CGe$_{2}$Pb$_{2}$Zr (I$\bar{4}$m2) by SevenNet-0 (machine-learned potential) (remark: doubtful: it relaxed to a cell whose proportions differ from the given one's by over 8%) -> softest optical mode frequency at q = 0 (negative if unstable) -65.49 cm^-1
CaZnAgSi2 (I-4m2) by PET-OMAD-S (machine-learned potential) -> mean atomic volume 18 A^3/atom
V$_{3}$Zn (P4/mmm), on the lattice of V3Al by PBEsol -> phonon-limited basal-plane resistivity at 300 K 35.03 μΩ cm, phonon resistivity ρ$_{ph}$ parallel to c at T = 300 K 51.46 μΩ cm, λ$_{ep}$ 0.680, electronic mean free path at T = 300 K 2.428 nm
TaMoS3Te (P3m1) by r2SCAN+D3(BJ) -> E$_{form}$ -0.9 eV per atom
Ag$_{2}$NiSn (P4/mmm) by MACE-MPA-0 (machine-learned potential) -> softest optical mode frequency at q = 0 (negative if unstable) 60.09 cm^-1
TaTi$_{2}$ (Cmcm) by PBEsol -> mean atomic volume 17 A^3/atom
AsLiSr (P4/nmm) by HSE06 -> theoretical density 4.027 g cm⁻³, mean nearest-neighbour distance 2.862 Å, lattice parameter a 4.467 Å, c-axis lattice parameter 7.003 Å, average of the 4 shortest interatomic distances from the As site 2.708 Å
MgPbS$_{4}$SnZn (P2/m) by r²SCAN -> mean atomic volume 21 A^3/atom
Na$_{3}$O$_{8}$P$_{2}$Y (C2/m) by r²SCAN -> softest optical mode frequency at q = 0 (negative if unstable) 45.55 cm^-1, mean electronic dielectric constant ε$_{∞}$ 2.592, polarization-averaged long-wavelength refractive index 1.610
GeSi$_{5}$ (Imm2), -0.75% uniaxial strain along [010] by HSE06 -> calculated bandgap 1.0 eV
AsCdCl$_{6}$Tl (P312) by PBEsol -> softest optical mode frequency at q = 0 (negative if unstable) 32.28 cm^-1, mean electronic dielectric constant ε$_{∞}$ 4.014, polarization-averaged long-wavelength refractive index 2.003, n$_{e}$ − n$_{o}$ -0.075
Al$_{2}$BaSe$_{4}$ (Cccm) by PBEsol -> highest zone-center phonon frequency of the computed cell 425.1 cm^-1